According to r2SCAN with HSE06 band edges, O vacancy in Ge3O4 in P42/mbc (site 8g at 0.33 0.83 0.25, in the growth that favours it most) (remark: further charges may be stable) has a formation energy at the VBM for charge state +2 of 0.02 eV, a formation energy at the VBM for charge state +1 of 0.64 eV, a formation energy at the VBM for charge state 0 of 1.75 eV, a formation energy at the VBM for charge state -1 of 3.90 eV and a formation energy at the VBM for charge state -2 of 6.17 eV. At the DFT-r2SCAN level, RuSi2(110) in Cmce, No. 64 (outermost layer Si, subsurface Si and Si) shows a calculated E_gap at the surface of 0.00 eV.